First-principles data

Experiment gives GaSe (phase not stated) an electron affinity of 3.35 eV.
Q: What does LDA give for a nanosheet of beta-gallium(II) selenide (2 layers)?
A: The E$_{vac}$ − E$_{CBM}$ is 4.37 eV.

Task: estimate the PBE+D3 result for the (11-20) surface of pilsenite (Bi4Te3) (R-3m) (8.9 Å film).
Answer: E$_{vac}$ − E$_{CBM}$ 3.94 eV

Q: What does LDA give for the (11$\bar{2}$0) face of InKS$_2$ (No. 166) (5.8 Å film)?
A: The E$_{vac}$ − E$_{CBM}$ is 3.16 eV.

Task: estimate the PBEsol result for the (110) face of antifluorite lithium sulphide (4.0 Å film).
Answer: E$_{vac}$ − E$_{CBM}$ 1.79 eV

Q: What does PBEsol give for the (11$\bar{2}$0) face of ordered Mg$_{0.5}$Zn$_{0.5}$O (No. 156) (6.5 Å film)?
A: The E$_{vac}$ − E$_{CBM}$ is 3.55 eV.

Q: What does r²SCAN+D4 give for the (100) face of indium(I) iodide (No. 63) (9.5 Å film)?
A: The E$_{vac}$ − E$_{CBM}$ is 3.37 eV.

Q: What does r²SCAN give for a nanosheet of ordered WS$_{1.5}$Se$_{0.5}$ (No. 8) (3 layers) (remark: doubtful)?
A: The E$_{vac}$ − E$_{CBM}$ is 3.58 eV.

Task: estimate the LDA result for a sheet of Sn2SeS3 (P-3m1) (2 layers).
Answer: E$_{vac}$ − E$_{CBM}$ 5.56 eV